harmonic transition-state theory on RPBE//rev-vdW-DF2 run on loss of one H atom from adsorbed CH2C(O)CHC(CH)O to the Ru(0001) surface, leaving CH2C(O)CHC(C)O* and H* finished: log₁₀ of the forward rate constant kf (s⁻¹) at 200 °C = 9.4, log₁₀ of the forward rate constant kf (s⁻¹) at 300 °C = 10.1, log₁₀ of the forward rate constant kf (s⁻¹) at 400 °C = 10.5, log10(k_rev/s⁻¹) at 300 °C, per site at unit coverages = 7.6
PBE0-D3(BJ)/SMD//B3LYP-D4 with 12 explicit outer waters run on ligand exchange between [SbF(OH)3]⁻ and HF yielding [SbF2(OH)2]⁻ and H2O in aqueous solution (remark: not checked against measurements, and ωB97M-V/SMD's mean absolute error on binding constants is 1.8 log units) finished: logarithm of the equilibrium constant (log_10 K) at 25 °C = 5.0
RPBE run on fcc Cu Σ11 (113)[1-10] symmetric tilt grain boundary containing H solute, one solute atom per 0.85 nm² (remark: only its sign in r2SCAN was checked against measurements) finished: Δ(2γ_int) per solute atom in the Rice-Wang model, solute at its most stable site on either fracture surface (negative = embrittling) = -0.57 eV
r2SCAN + a Boltzmann size-effect model run on TaPd2 [Immm, orthorhombic], (010) top surface, current in that plane and perpendicular to [100], single crystal with fully diffuse surfaces (remark: not checked against measurements; its bulk resistivity comes from a calculation that missed its lab check) finished: resistivity of a 5 nm wide square wire at 295 K = 74.1 μΩ cm, resistivity of a 10 nm wide square wire at 295 K = 53.1 μΩ cm, resistivity of a 20 nm wide square wire at 295 K = 41.6 μΩ cm
rev-vdW-DF2 run on one platinum atom incorporated on the rhodium sublattice of RhAl at 2.3 Å below the Al/Rh-terminated (110) face finished: vertical position of Pt above the clean surface's outermost atoms = -2.25 Å, off-centre displacement of the platinum atom = 0.01 Å, nearest Pt–Al separation = 2.58 Å, nearest Pt–Rh separation = 2.94 Å, Pt Bader charge = -1.97 e, maximal displacement magnitude among host atoms = 0.09 Å
r2SCAN+rVV10 run on Sr-doped polar orthorhombic ZrO2 (Pca2₁) with Sr on 3.12% of cation sites and charge-compensating vacancies on 1.56% of O sites, (111) film at -2% biaxial strain, one quasi-random Zr31SrO63 cell (remark: not checked against measurements) finished: unit-cell parameter a = 5.237 Å, cell parameter b = 5.030 Å, c = 5.071 Å
transition-state theory on optB88-vdW//r2SCAN+rVV10 (no better than guessing on published processes) run on bare W(110) as against amorphous SiO2 with 4.1 × 10¹⁴ OH/cm², initial uptake of HfCl4 after the inhibitor isopropanol (100 Pa; a full layer wherever it stays), precursor at 10 Pa (remark: r2SCAN+rVV10 missed its lab check on sticking probabilities; first steps on ideal surfaces, not a film's selectivity; one patch of a glass that a learned potential made; the slab has a lower form; this approach missed its lab check on selectivity; uptake on SiO2 is rough; uptake on W(110) is rough) finished: log10 of the ratio of the uptake rate on W(110) to that on SiO2 at 150 °C = -12.2
r2SCAN-D4//PBE0-D3(BJ) run on gas-phase reaction AlCpCl2 → AlCpCl + Cl (remark: not checked against measurements) finished: ΔH_298K of reaction = 463.8 kJ mol⁻¹
PBEsol run on (2×1) Si(001) with H termination everywhere else, band of the antisymmetric deformation of SiH3 bonded to Ge (4 modes per cell) at the reacting site after the step Si2H6(g) → SiH3* + SiH3* (at the two atoms of one dimer (bare Ge and bare Ge)), 2.4 nm² cell (remark: not checked against measurements; the product may have lower forms) finished: infrared intensity I⊥ (per cell, field perpendicular to the surface plane) = 3.6 km/mol
r2SCAN+rVV10 on rescaled r2SCAN geometries run on hafnium mononitride [Fm-3m, cubic], O at a vacancy trap on the N sublattice (remark: not checked against measurements) finished: common logarithm of the vacancy content per matrix atom that puts half of the O in O–vacancy complexes at 100 °C = -48.9, common logarithm of the vacancy content per matrix atom that puts half of the O in O–vacancy complexes at 400 °C = -27.4, common logarithm of the vacancy content per matrix atom that puts half of the O in O–vacancy complexes at 800 °C = -17.5
transition-state theory on HSE06-D3(BJ)//r2SCAN+rVV10 run on SiO2(101) surface in the α-cristobalite phase with a silanol number of 4.9 OH/nm² (single silanols), etch step (*NH)(*O)2SiF + HF(g) + NH3(g) → (*NH)(*O)SiF2 + *OH + NH3(g) (HF breaking the Si-O back bond, with NH3 as the proton's relay; NH in place of one of the site's O neighbours), 1.63 nm² cell (remark: r2SCAN+rVV10 missed its lab check on barriers; a barrierless path may exist; a lower adsorbed state, with the proton already passed, may exist; the products lie above the transition state; the saddle may be that of another motion) finished: log10 of the rate constant in s⁻¹ for reaction from the adsorbed state at 25 °C = -8.0, log10 of the rate constant in s⁻¹ for reaction from the adsorbed state at 250 °C = 0.8, log10 of the rate constant in s⁻¹ for reaction from the adsorbed state at 600 °C = 5.5
r2SCAN run on cubic rocksalt (B1) GaN with 41.7% erbium substitution on the cation sublattice, stress-free, one quasi-random Ga28Er20N48 cell (remark: the same calculation in HSE06 missed its lab check; 4f levels left out) finished: calculated VBM–CBM gap (counting any defect levels) = 1.77 eV
RPBE//rev-vdW-DF2 run on reaction Mo(N(CH3)2)* → Mo(CH3NCH2)* + H* on Si-terminated hexagonal MoSi2(10-11) (remark: the surface itself rearranges; the barrier may be too low, as DFT didn't follow the whole path) finished: forward barrier Ea,fwd, referenced to the adsorbed reactant = 0.99 eV
transition-state theory on r2SCAN+rVV10 (no better than guessing on published processes) run on bare W(110) versus amorphous Si3N4 with 4.3 NH2 and 4.3 NH per nm², initial uptake of (cyclopentadienyl)trimethoxohafnium with no inhibitor, precursor at 10 Pa (remark: this method missed its lab check on sticking probabilities; first steps on ideal surfaces, not a film's selectivity; one patch of a glass that a learned potential made; the slab has a lower form; this approach missed its lab check on selectivity; uptake on W(110) may be too high) finished: log10 of the ratio of the uptake rate on W(110) to that on Si3N4 at 150 °C = 3.4, log10 of the ratio of the uptake rate on W(110) to that on Si3N4 at 250 °C = 3.9, log10 of the ratio of the uptake rate on W(110) to that on Si3N4 at 350 °C = 4.6
r2SCAN + Boltzmann transport with a constant mean free path run on Ni6Si2B [P-62m, hexagonal], r2SCAN structure (remark: not checked against measurements) finished: transverse orbital magnetoresistance Δρ/ρ at Bλ = 100 T nm (averaged over three axes) = 1.1 %, transverse orbital magnetoresistance Δρ/ρ at Bλ = 1000 T nm (averaged over three axes) = 34 %, orbital Δρ∥/ρ0 averaged over three axes at Bℓ = 100 T·nm = 0.44 %, orbital Δρ∥/ρ0 averaged over three axes at Bℓ = 1000 T·nm = 12 %
transition-state theory on optB88-vdW//r2SCAN+rVV10 run on a-HfO2 (6.7 OH/nm²), tetrakis(dimethylamido)hafnium adsorbed on a full inhibitor layer of acetylacetone (enol) (bound by Hacac + OH* → C5H7O2* + H2O; 3.3 per nm²), 1.19 nm² cell (remark: not checked against measurements; one patch of a glass that a learned potential made; with estimated vibrations) finished: lg(k_des/s⁻¹), molecular desorption, T = 150 °C = 8.5, lg(k_des/s⁻¹), molecular desorption, T = 250 °C = 10.5, lg(k_des/s⁻¹), molecular desorption, T = 350 °C = 11.9
r2SCAN run on La4MgIr [F-43m] finished: a-axis lattice constant = 14.420 Å
RPBE//r2SCAN+rVV10 run on (010)-oriented YF3 surface, reaction Y(acac)3* → Y vacancy + Y(acac)3(g) at a top Y atom (originally bonded to 8 F), 1.66 nm² cell (remark: not checked against measurements; a state may be metastable) finished: E_des of the etch product = -1.08 eV
HSE06 run on beta-silicon nitride [P63/m, hexagonal], P_Si–P_Si pair, in its lowest form at each charge (remark: not checked against measurements) finished: Ω_rel for q = -2 with EF at the valence-band maximum = 3.9 Å^3, relaxation volume in charge state -2 with the Fermi level at the conduction band minimum = -0.6 Å^3, strain derivative of the defect formation energy, dE_f/dε, for biaxial tension in the (001) plane, q = -2, EF at the VBM = -68 meV/%, strain derivative of the defect formation energy for uniaxial stress along [100] (tensile strain positive), charge state -2, EF at the VBM, minimum over defect orientations = -48 meV/%, strain coefficient of the formation energy (tension positive) for uniaxial loading along [100] with free lateral relaxation, most positive over orientations, charge -2, Fermi level at EV = 17 meV/%
LC-ωPBE-D3(BJ)/SMD//B3LYP-D4 run on the aqueous cleavage of the Y-O bond of Y(OH)2(H2O)-OY(OH)2(H2O) (a cluster model of Y2O3) by HF, 3 further explicit waters, etchant at 1 mol/L, an alternative to the lowest path found, a path on which the metal first binds the new group (remark: this method missed its lab check; the metal has fewer neighbors than in many solids, so may react far more easily than its film; the metal may hold too few waters; ωB97M-V's barriers on metals are below measured ones; forms with a further bridge, which can be much lower, were left out) finished: maximum Gibbs energy rise from the reactants or any minimum to a later transition state at 25 °C = 35.3 kJ mol⁻¹
r2SCAN run on Ge substituting for Ga together with added H near the amorphous SiO2/amorphous InGaZnO4 interface (structural model 2), 4.1 Å into the amorphous InGaZnO4 from interface 1 (remark: one site in one model; not checked against measurements) finished: H binding energy relative to interstitial H 5.0 Å into a-InGaZnO4, positive if bound, EF at the VBM of a-InGaZnO4 = -0.15 eV, binding energy of H relative to interstitial H at 5.0 Å into the amorphous InGaZnO4, positive for bound, EF at the a-InGaZnO4 midgap = -0.15 eV, energy to release H to an interstitial site 5.0 Å into amorphous InGaZnO4, Fermi level at the CBM of amorphous InGaZnO4 = -0.15 eV
r2SCAN-D4//ωB97X-D3(BJ) run on gas-phase ion-pair formation e⁻ + ZrCp2Me → ZrCp2⁺ + CH3⁻ + e⁻ (remark: not checked against measurements) finished: thermodynamic energy threshold E_thr at 0 K = 8.13 eV
r2SCAN on HSE06 geometries run on alpha-aluminum oxide, Vac_Al–F_O pair, charge 0, spin 1, about C1 symmetry, nucleus: F with 3 Al at 1.85 to 2.06 Å, part of the defect, 3.1 Å from the atom with the most spin (remark: in a test radical the isotropic part was over 25% off the all-electron value) finished: ¹⁹F isotropic hyperfine interaction A_iso = -1.37 MHz, ¹⁹F axial hyperfine parameter (A∥ − a_iso)/2 = 2.78 MHz
r2SCAN run on amorphous multicomponent oxide with In, Ga and Zn cations in a mole ratio of 2:1:3, O atom (bonded to 2 In and 2 Zn; to 1 In and 2 Zn without the defect; 3.39 Å from the defect) at interstitial H (charge +1; as a hydroxyl; nearest metals Zn at 2.3 Å, Zn at 2.3 Å, Zn at 2.7 Å, Zn at 2.7 Å and Ga at 2.8 Å) (remark: not checked against measurements; a learned potential made the glass; without the cell's charged background, about 0.2 eV higher per unit of positive charge; with the core hole its sign may differ) finished: initial-state ΔBE(O 1s) vs. the O mean in the defect-free film = 0.12 eV, initial-state O 1s core-level binding energy shift relative to the same atom in the defect-free structure = 0.00 eV